DFT-r2SCAN predicts that V_O + H near the Si4O5N2/Si(001) interface (at a depth of 0.6 Å in amorphous Si4O5N2 from interface 1) (remark: one site in one model; the same calculation in HSE06 missed its lab check) has a transition level above valence band of Si (+1/0) of 0.09 eV and a transition level above valence band of Si (0/-1) of 0.31 eV. HISS predicts that a Si vacancy near the SiO2/Si(001) interface (model 3) (0.5 Å into the Si from interface 1, at a site bonded to 4 Si) (remark: one site in one model; one charge is only metastable; includes a wider rearrangement of the stack; its rebonding leaves an atom further out short of a bond; the same calculation in HSE06 missed its lab check) has a transition level above valence band of Si (0/-2) of 2.18 eV and a transition level above valence band of Si (-1/-2) of 2.16 eV. DFT-r2SCAN gives a silicon vacancy close to the Si(001)/Si3N4 interface (site bonded to 2 N + 2 Si, 1.2 Å into Si from interface 1) (remark: one site in one model; one charge is only metastable; the defect moves or rebonds away from this site; includes a wider rearrangement of the stack; its rebonding leaves an atom further out short of a bond; the same calculation in HSE06 missed its lab check) a transition level above valence band of Si (-1/-2) of 1.28 eV. DFT-r2SCAN predicts that an O vacancy with added 2 H near the interface of La-doped HfO2/SiO2 on Si(001) (0.2 Å into the amorphous HfO2 from interface 2, the first interface of SiO2 with HfO2) (remark: one site in one model; the same calculation in HSE06 missed its lab check) has a transition level above valence band of Si (+2/0) of 0.59 eV. DFT-HSE06 gives an O vacancy near the interface of ZrO2/SiO2 on Si(001) (4.7 Å into the amorphous ZrO2 from interface 3, the second interface of SiO2 with ZrO2, at a site bonded to 3 Zr) (remark: one site in one model; a metastable level; this method missed its lab check) a transition level above valence band of Si (+1/0) of 0.52 eV, a transition level below conduction band of Si (+1/0) of 0.61 eV, a transition level above valence band of amorphous ZrO2 (+1/0) of 3.74 eV, a transition level below conduction band of amorphous ZrO2 (+1/0) of 1.33 eV, a transition level above valence band of amorphous SiO2 (+1/0) of 4.37 eV and a transition level below conduction band of amorphous SiO2 (+1/0) of 3.11 eV. DFT-HSE06 predicts that Zn on Si's site near the interface of pseudomorphic Si0.75Ge0.25 on Si(001) (d = 2.0 Å from interface 1 into Si0.75Ge0.25, NN: 4 Si) (remark: one site in one model; this method missed its lab check) has a transition level above valence band of Si (-1/-2) of 0.66 eV and a transition level below conduction band of Si (-1/-2) of 0.47 eV. HISS predicts that a silicon vacancy close to the Si(001)/Si2N2O interface (depth in Si = 3.5 Å, relative to interface 1) (remark: one site in one model; a broken-symmetry spin state; the same calculation in HSE06 missed its lab check) has a transition level above valence band of Si (+1/0) of 0.14 eV.